Relaxed structures from a DFT study of the aqueous cleavage of the Si-O bond of Si(OH)3-OSiH3 (a cluster model of SiO2) by acid hydrolysis with H3O⁺; 4 further explicit waters

They can include metastable forms and fragments. Learned potentials proposed many of the starting structures.

The reactants' complex (17 H, 9 O and 2 Si atoms, charge +1, singlet), relaxed in B3LYP-D4 in a continuum of water:
28
pbc="F F F"
O 0.927 0.963 0.969
Si 1.114 -0.606 0.491
O 0.32 -1.643 1.455
O 0.538 -0.672 -1.033
O 2.672 -1.044 0.56
Si 4.165 -1.098 -0.135
O -1.176 2.28 -0.18
O 0.227 1.519 -2.478
O -2.162 -0.84 2.346
O -2.864 0.35 0.115
O -2.044 -1.421 -1.501
H 1.281 1.244 1.827
H -0.581 -1.399 1.772
H 0.525 0.153 -1.604
H 4.889 -2.262 0.425
H 4.9 0.15 0.179
H 4.032 -1.243 -1.604
H -0.407 1.963 0.353
H -1.415 3.154 0.166
H -2.243 1.155 0.003
H 1.015 2.065 -2.625
H -0.299 2.002 -1.805
H -2.093 -0.263 3.125
H -2.766 -1.555 2.609
H -2.582 -0.357 -0.595
H -2.649 -0.065 1.011
H -1.07 -1.267 -1.413
H -2.253 -1.261 -2.435

The products' complex (17 H, 9 O and 2 Si atoms, charge +1, singlet), relaxed in B3LYP-D4 in a continuum of water:
28
pbc="F F F"
O -0.586 1.154 1.529
Si -1.784 1.377 0.426
O -2.461 -0.008 -0.07
O -3.04 2.237 1.014
O 0.89 -2.224 0.188
Si 0.48 -2.749 1.712
O -0.893 -1.533 -1.656
O 0.685 0.614 -2.341
O 2.364 -0.222 -0.56
O -0.978 2.182 -0.765
O 2.116 1.487 1.294
H -0.728 0.521 2.25
H -1.941 -0.615 -0.657
H -2.869 3.082 1.457
H -0.197 -4.066 1.635
H -0.42 -1.778 2.383
H 1.752 -2.862 2.459
H -0.364 -0.861 -2.146
H -1.261 -2.139 -2.318
H 0.173 -2.085 -0.494
H 0.972 1.011 -3.179
H 0.138 1.289 -1.875
H 1.783 0.131 -1.32
H 1.868 -1.037 -0.211
H 2.318 0.496 0.192
H -1.499 2.724 -1.378
H 1.135 1.486 1.409
H 2.35 2.388 1.022

An intermediate (17 H, 9 O and 2 Si atoms, charge +1, singlet), relaxed in B3LYP-D4 in a continuum of water:
28
pbc="F F F"
O 2.144 0.087 1.207
Si 0.829 0.956 0.683
O -0.25 1.642 1.748
O 0.313 0.756 -0.914
O 1.718 2.37 0.357
Si 3.258 2.891 0.527
O 0.378 -2.947 -0.35
O -0.237 -0.667 1.057
O -3.085 -1.28 -1.738
O -0.584 -1.285 -2.151
O -2.904 -0.355 0.839
H 1.988 -0.791 1.581
H -0.095 2.59 1.873
H 0.67 1.433 -1.511
H 3.7 2.849 1.945
H 3.319 4.298 0.056
H 4.205 2.082 -0.284
H -0.227 -2.04 -1.593
H 1.313 -3.2 -0.42
H -0.101 -3.761 -0.126
H -1.225 -0.559 0.995
H -0.002 -1.506 0.589
H -3.145 -0.912 -0.823
H -3.569 -0.66 -2.306
H -1.617 -1.284 -2.03
H -0.233 -0.439 -1.682
H -3.416 -0.843 1.504
H -3.145 0.577 0.968

An intermediate (17 H, 9 O and 2 Si atoms, charge +1, singlet), relaxed in B3LYP-D4 in a continuum of water:
28
pbc="F F F"
O 0.252 -2.27 -1.625
Si 0.155 -1.08 -0.49
O -1.014 -1.101 0.676
O 1.227 0.19 -0.5
O -0.928 -0.168 -1.672
Si -1.202 -0.546 -3.307
O 0.238 2.488 0.675
O 1.867 -0.868 2.821
O 0.316 1.296 3.17
O -1.913 1.942 -0.841
O 1.29 -2.017 0.666
H 0.91 -2.973 -1.527
H -1.877 -0.734 0.437
H 2.089 0.045 -0.082
H -2.011 0.592 -3.796
H -1.966 -1.803 -3.414
H 0.084 -0.614 -4.025
H 0.729 1.776 0.201
H -2.701 1.778 -0.297
H 0.742 3.305 0.535
H 2.786 -0.557 2.823
H 1.301 -0.055 2.952
H -0.591 1.028 3.385
H 0.244 1.779 2.313
H -1.378 0.745 -1.311
H -1.218 2.296 -0.224
H 1.54 -1.544 1.572
H 1.031 -2.929 0.884

An intermediate (17 H, 9 O and 2 Si atoms, charge +1, singlet), relaxed in B3LYP-D4 in a continuum of water:
28
pbc="F F F"
O 0.095 -2.19 -1.672
Si 0.262 -1.07 -0.462
O -0.953 -0.921 0.693
O 1.309 0.23 -0.597
O -0.912 -0.019 -1.654
Si -1.281 -0.376 -3.265
O 0.474 2.396 0.934
O 2.046 -0.697 2.877
O -0.12 0.584 2.689
O -1.678 2.258 -0.778
O 1.327 -1.946 0.564
H 0.659 -2.975 -1.613
H -1.809 -0.593 0.377
H 2.179 0.054 -0.206
H -2.02 0.817 -3.742
H -2.15 -1.566 -3.347
H -0.043 -0.547 -4.05
H 0.926 1.767 0.322
H -2.522 2.19 -0.303
H 1.085 3.133 1.084
H 2.107 -1.331 3.609
H 0.783 0.099 2.895
H -0.564 -0.026 2.014
H 0.121 1.407 2.141
H -1.225 0.898 -1.302
H -1.007 2.49 -0.096
H 1.882 -1.237 2.059
H 1.03 -2.829 0.828
